DFT results

Formula, Space group, Case, Functional, Remark, Result
Ta5Mo2, R-3m, -, r2SCAN+SOC, -, electronic density of states near the Fermi level (within about 0.4 eV) 0.901 states/eV per atom
TiIrZn2, F-43m, "Ti-site Ta, 1 out of 8", hybrid DFT (HSE06), -, substitution energy 0.5 eV
Ti2Pt6CuAg3, Cm, -, DFT (r2SCAN), -, crystallographic density D_x 14.95 g cm⁻³; average nearest-neighbor distance 2.696 Å; lattice constant a 8.084 Å; lattice parameter b 7.534 Å; c lattice constant 6.358 Å; lattice parameter β (conventional cell) 108.5 deg
TaRh5Ga4, P4/mmm, -, DFT (r2SCAN), -, electronic density of states near the Fermi level (within about 0.4 eV) 0.348 states/eV per atom
Ti5WMn4, P4/mmm, -, DFT (r2SCAN), without LO-TO splitting, highest optical phonon frequency at Γ 329 1/cm
YSbS3, P21/m, "(0 1 0) slab, 6.1 Å thick film", hybrid DFT (HSE06), -, computed band gap E_g 1.9 eV
Ta4N5, -, "(100) film, about 14 Å thick", hybrid DFT (HSE06), -, computed band gap E_g 0.0 eV
Mg2VO4, Fd-3m, "Pd substituting for Mg, 1 in 16", DFT (LDA), -, electronic density of states near the Fermi level (within about 0.4 eV) 0.348 states/eV per atom; spin polarization around the Fermi energy 91.46 %; total spin magnetic moment of the cell 6 μB; maximum local spin moment 1.110 μB
L12 MnPt3, Pm-3m, "Pt-site Mg, 1 out of 24", DFT-PBEsol, -, electronic density of states near the Fermi level (within about 0.4 eV) 0.798 states/eV per atom; spin polarization around the Fermi energy 41.02 %; total spin magnetic moment of the cell 33.11 μB; maximum local spin moment 3.761 μB
NaAu3Co4O8, Imm2, -, PET-OMAD-S (machine-learned potential), -, volume 11 Å^3/atom
La4Cu4As3P, Imm2, -, DFT (r2SCAN), -, formation energy -1.1 eV per atom
Pt2Al3, P-3m1, "Al-site W (11-fold site), 1 out of 27", r2SCAN+rVV10, -, electronic density of states near the Fermi level (within about 0.4 eV) 0.216 states/eV per atom
LiFeSiO4, Pc, -, DFT (r2SCAN), -, maximum local spin moment 3.888 μB
L12 PdCu3, -, "Pd-site Ir, 1 out of 8", DFT (r2SCAN), -, lattice constant a 3.671 Å; average nearest-neighbor distance at the 12-coordinate dopant site 2.583 Å; ΔV_atom/V_atom -0.098 %
Cu2ZnSnSe4, I-42m, "Bi substituting for Se, 1 in 16", DFT (r2SCAN), doubtful, substitution energy 1.8 eV
Zr6InC, R-3, "(11-20) slab, 8.5 Å thick film", hybrid DFT (HSE06), -, electronic density of states near the Fermi level (within about 0.2 eV) 0.868 states/eV per atom
Sc2CoGa, Fm-3m, "neutral Sc on the Ga site, calculated in a cell of 32 atoms", DFT (r2SCAN), not the ground state, spin polarization around the Fermi energy -6.07 %; total spin magnetic moment of the cell 6.511 μB; maximum local spin moment 1.647 μB
BaCuO2, P3121, "neutral vacant O site, 36 atoms per supercell, pure elements as reference", mBEEF, doubtful: it includes the strain energy of another functional's geometry, defect formation enthalpy ΔH_f 2.1 eV
Y4Se3STe2, C2, -, hybrid DFT (HSE06), -, Se–neighbour distance averaged over the 4 closest atoms 2.839 Å; S–neighbour distance averaged over the 4 closest atoms 2.749 Å
MgCdTe2, R3m, "(11-20) slab, 6.9 Å thick film", hybrid DFT (HSE06), -, surface energy 0.3 J/m^2
At, Cmce, "sheet, 1 layer", r2SCAN+D3(BJ), -, cleavage energy E_cl 0.2 J/m^2
SnGe5Si8, Cm, "neutral vacant Ge site (next to 4 Si), calculated in a cell of 42 atoms", GFN1-xTB (tight binding), -, computed energy separation between the highest filled and lowest empty states 0.000 eV
Ti3Nb2Ru5, P2/m, "(1 1 0) slab, 8.4 Å thick film", HISS, doubtful: it includes the strain energy of another functional's geometry, surface energy 3.0 J/m^2
La2CuZnSi2, P-6m2, "neutral vacant La site, calculated in a cell of 24 atoms", optB88-vdW, -, electronic density of states near the Fermi level (within about 0.4 eV) 0.563 states/eV per atom
Cs2AcBiTe4, P2/m, -, DFT (r2SCAN), -, crystallographic density D_x 5.684 g cm⁻³; average nearest-neighbor distance 3.393 Å; lattice constant a 8.270 Å; lattice parameter b 4.780 Å; c lattice constant 9.377 Å; lattice parameter β (conventional cell) 107.2 deg
TiW3, R-3m, -, PET-MAD-S 1.6 (machine-learned potential), -, volume 16 Å^3/atom
In6GaBi2, C2/m, "(1 0 0) slab, 9.2 Å thick film", hybrid DFT (HSE06), -, electronic density of states near the Fermi level (within about 0.2 eV) 0.438 states/eV per atom
Mn4ZnGaC2, P-6m2, "neutral Mn on the Ga site, 32 atoms per supercell, pure elements as reference", r2SCAN+rVV10, -, defect formation enthalpy ΔH_f 0.6 eV
CaAl2Te4, I422, "(100) surface, 16.0 Å film", mTASK, -, conduction band minimum below the vacuum level 2.8 eV
Ag3InGa3, P63/mmc, -, DFT (r2SCAN), -, formation energy 0.1 eV per atom
RuCoCu4Au3, Imm2, -, PET-OMat-S (machine-learned potential), -, formation energy 0.2 eV per atom
Mg3ZnO4, Cmmm, -, MACE-MPA-0 (machine-learned potential), -, volume 10 Å^3/atom